First-principles data

Nb2Te2S [P2_1/m, monoclinic] | r2SCAN | energy of formation: -0.7 eV/atom
N8O16RhAs7F48 [P-1, triclinic] | r2SCAN+rVV10 | energy of formation: -1.6 eV/atom
(0 2 1) C3AsN3F8 surface [C2/c, monoclinic] | r2SCAN+rVV10 | surface energy: 0.1 J/m2
Ga2MgSc [P4/mmm, tetragonal] | r2SCAN | energy of formation: -0.5 eV/atom